crystal	case	method	remark	result
MoO2Cl2 on pristine rutile-type SnO2(110)	coverage 0.78 per nm², reacted: split into MoO2Cl (on O and Sn) and Cl (on Sn), 1 Mo-Cl bond opened	HSE06-D3//r2SCAN+rVV10	not checked against measurements; depends on the slab's thickness; other products may be lower	energy of reactive adsorption from the gas phase, negative for exothermic adsorption -3.41 eV
W replacing Ti at the (131) twin boundary in C54-phase TiSi2	1 solute atom per 0.73 nm², axes chosen with a < b < c	DFT (PBEsol)	not checked against measurements	lowest segregation energy, referenced to a substitutional site in bulk TiSi2 (negative values favour segregation) 0.10 eV
a-InGaZnO4 (cooling rate 270 K/ps)	O atom (of a hydroxyl; neighbours Zn at 2.04 Å (which has 4 O), Zn at 2.08 Å (4 O), Ga at 2.17 Å (3 O); H at 0.979 Å; 0.98 Å from the defect) at interstitial H (charge -1; as a hydroxyl; nearest metals Zn at 2.4 Å, Zn at 2.5 Å, Ga at 2.5 Å, Zn at 2.9 Å and Zn at 3.1 Å)	LAK ΔSCF on r2SCAN geometries	a learned potential made the glass; metals trap two of the electrons, and in HSE06 such forms are almost never as stable as charge +1; without the cell's charged background, about 0.2 eV higher per unit of positive charge	O 1s BE shift vs. mean O BE of the defect-free film 1.68 eV
monoclinic hafnia	W_Hf defect, total spin moment of 0 μB in the +2 charge state and 1 μB in the +1 charge state	DFT (r2SCAN)	the host also self-traps holes; such barriers missed their lab check, and real ones can be far lower	hole capture barrier Eb (classical, CCD, initial charge state q = +1) 0.65 eV; ΔEb for h⁺ capture (Marcus), initial charge state +1 0.55 eV
cubic gallium arsenide	Va_Ga-Va_As associate, charge +1, spin 1/2, about Cs symmetry, nucleus: As with 4 Ga at 2.45 to 2.47 Å, 4.06 Å from the atom with the most spin	r2SCAN on HSE06 geometries	sensitive to the k-mesh	net spin within the atom's Voronoi cell 0.042 electrons
SiO2/Si(001) (model 2)	Si dangling bond (backed by three Si, a model of the Pb1 centre) (charge -1; 0.9 Å into the Si from the interface; nearest its centre are Si at 0.0 Å, Si at 2.4 Å and Si at 2.4 Å) in a stack	PBEsol on HSE06 geometries	atoms' shifts narrowly missed their lab check; one small model of the interface	initial-state O 1s core-level shift (CLS) in binding energy due to the defect for a single atom at 3.4 Å from its centre (lower in value of 2 inequivalent sites there) -0.60 eV; initial-state O 1s core-level shift (CLS) in binding energy due to the defect for a single atom at 3.4 Å from its centre (higher in value of 2 inequivalent sites there) -0.38 eV; defect-induced ΔEB(O 1s) (initial state, averaged over 2 atoms 3.5 Å from the defect center) -0.49 eV; defect-induced initial-state Si 2p CLS of a single atom at 3.7 Å from the centre of the defect -0.32 eV; defect-induced ΔEB(Si 2p) (initial state, averaged over 2 atoms 3.8 Å from the defect center) -0.39 eV; initial-state Si 2p core-level shift (CLS) in binding energy due to the defect for a single atom at 3.9 Å from its centre (lower in value of 2 inequivalent sites there) -0.44 eV
Zr(NEtMe)4 adsorbed on amorphous SiO2 with 4.1 Si-CH3 per nm²	adsorbed without dissociation, 0.69/nm²	HSE06-D3//r2SCAN+rVV10	not checked against measurements; one small patch, and a learned potential made the glass	Ead (negative values indicate attraction to the surface) -1.03 eV
a-In–Ga–Zn–O with cation ratio In:Ga:Zn = 10:1:1	In atom (bonded to 6 O at 2.08 to 2.40 Å), defect-free, melt-quenched sample 2	r2SCAN with semicore states	such values missed their lab check, which had only other elements; a learned potential made the glass; the sign means little, as η is near 1	nuclear quadrupole interaction constant C_Q(¹¹⁵In) -289 MHz
a-In-Ga-Zn-O (In:Ga:Zn = 3:2:1) containing an Cl_i defect	at a site where it rests at charge -1 as a chloride ion, with Cl bonded to Ga at 2.41 Å, Zn at 2.63 Å, In at 2.68 Å, Fermi level at the conduction band minimum, against ½Cl2	HSE06 (relaxed in HSE06)	a learned potential made the glass; not checked against measurements; one site in one model	defect formation energy E^f[X^q] for q = -1 -0.75 eV
aqueous [Zn(H2PO2)(H2O)5]⁺	octahedral, singlet, ligand bound by 1 O; ligand, in any protonation state: hypophosphite	B3LYP-D4/C-PCM with no outer waters	-	O–H bond length for the most positively charged H 0.971 Å; zero-point energy 392.9 kJ/mol; zinc coordination number (CN) 6
Σ9 (114)[1-10] symmetric tilt grain boundary in CsCl-type RuAl	-	PBEsol + Landauer transport	the same calculation in r2SCAN missed its lab check on pure metals' clean boundaries	area-normalized resistance 0.770 fΩ m²; electron reflection coefficient R (mean) 50.4 %; area-normalised Landauer conductance, G/A 0.6539 ×10¹⁵ S/m²
H–I bond scission in adsorbed HI to give adatoms on oxygen-precovered Mo(110) (10.7 O atoms/nm²)	simulation cell of 1.12 nm² in the surface plane	harmonic transition-state theory on optB88-vdW//rev-vdW-DF2	the same calculation in rev-vdW-DF2 missed its lab check on clean surfaces' barriers; the layer has a lower arrangement that the search missed; the saddle is mainly another motion than the bond's breaking	log10 kf(200 °C) in s⁻¹ 10.0; log10 kf(300 °C) in s⁻¹ 10.5; log10 kf(400 °C) in s⁻¹ 10.9